First-principles data

Our DFT code (r2SCAN) run on Ge, doped with 10^20.18 cm⁻³ Ga, grown at 600 °C (remark: an upper limit) finished: log10 of the compensating charge concentration in cm⁻³ = 12
HSE06 defect energies with mass action run on tantalum-doped WS2 with a dopant concentration of 10^20.4 cm⁻³, annealed at 425 °C after growth at 600 °C, an anion share of 0.3 and a hydrogen partial pressure of 10^−3.5 bar (remark: hydrogen from H2 or its compound with the anion, whichever gives it the lower chemical potential; an upper limit) finished: log10 of the compensating charge concentration in cm⁻³ = 12
VASP (PBEsol) run on phosphorus-doped ZnTe with a dopant concentration of 10^17.5 cm⁻³, grown at 320 °C with anion share 0 and a hydrogen partial pressure of 10^0 bar (remark: an upper limit) finished: log10 of the compensating charge concentration in cm⁻³ = 12
VASP (PBEsol) run on WSe2 containing 10^20.6 Ta atoms/cm³, grown at 950 °C and anion richness 0.6 (0 = anion-poor, 1 = anion-rich) (remark: an upper limit) finished: log10 of the compensating charge concentration in cm⁻³ = 12
Our DFT code (r2SCAN) run on SiC (polytype 4H, dopant Al, dopant concentration 10^16.5/cm³, growth temp. 1200 °C, anion share 0.9) (remark: an upper limit) finished: log10 of the compensating charge concentration in cm⁻³ = 12
HSE06 defect energies in mass-action equilibrium run on strontium-doped Cu2O with a dopant concentration of 10^15 cm⁻³, annealed at 500 °C after growth at 860 °C, an anion share of 1 and a hydrogen partial pressure of 10^0 bar (remark: hydrogen from H2 or its compound with the anion, whichever gives it the lower chemical potential) finished: log10 of the compensating charge concentration in cm⁻³ = 13.92